Cu2Mg2Ba3Sb4 (space group P-3m1, No. 164)
functional: DFT-PBEsol
theoretical VBM–CBM gap: 0.2 eV